DFT-r2SCAN predicts that Hf2C (Fd-3m, cubic) has an elastic shear modulus of 78 GPa and a tensile modulus of 201 GPa. DFT-HSE06 predicts that Li3Ba5Ag2Te5F5 (P-4) has a calculated electronic band gap Eg with SOC included of 2.80 eV, a volumetric mass density of 5.51 g/cm³ and an energy above the lowest-energy combination of other phases of 27 meV per atom. DFT-r2SCAN gives Zr8Al5N4 (P6_3/m, hexagonal) a volumetric mass density of 5.66 g/cm³, an energy above the lowest-energy combination of other phases of 80 meV per atom, a cohesive energy of 6.01 eV per atom and a density of states at the Fermi level of 0.27 per eV per atom. DFT-r2SCAN gives the (110) Cu2NiSn surface (F-43m, cubic) (remark: on (110), next to Ni) a r2SCAN H2* dissociation barrier of 0.03 eV and a H2 dissociation TS energy (r2SCAN) of -0.17 eV. r2SCAN+rVV10 predicts that the (001) BaLaSbO surface (P4/nmm, tetragonal) has a surface energy of 0.56 J m-2. DFT-HSE06 predicts that InBS3 (R-3) has a calculated smallest direct gap of 1.16 eV. DFT-HSE06 predicts that VO2F·H2O (P1, triclinic) has a calculated smallest direct gap of 4.00 eV. DFT-r2SCAN predicts that MgHf(BO3)2 (R-3) has a magnetic moment per atom of 0.00 Bohr magnetons per atom. DFT-r2SCAN gives the (110) K2ZnO2 surface (I4/mmm, tetragonal) a r2SCAN-calculated energy of nondissociative adsorption of CH4 of -0.12 eV. DFT-r2SCAN gives the (113) surface of Pd6GaSb (P4/mmm) a workfunction of 4.67 eV. DFT-HSE06 predicts that Sn2Nb2O7 (C2/m) has a calculated smallest direct gap of 2.74 eV and a calculated electronic band gap Eg with SOC included of 2.52 eV. Experiment gives Sn2Nb2O7 (pyrochlore, Fd-3m) a band gap of 2.4 eV. DFT-HSE06 gives Ag2CuTaS4 (P-42m) a calculated smallest direct gap of 3.40 eV, a calculated electronic band gap Eg with SOC included of 2.78 eV, a volumetric mass density of 4.63 g/cm³ and an energy above the lowest-energy combination of other phases of -7 meV per atom.